Simulation summary

Compound; Space group; System; Theory; Electronic DOS in a window of about ±0.2 eV centered on the Fermi energy [states/eV per atom]
La3RuSn(010); P21/m, No. 11; 10.9-Å-thick slab; vdW-DF-C09; 0.834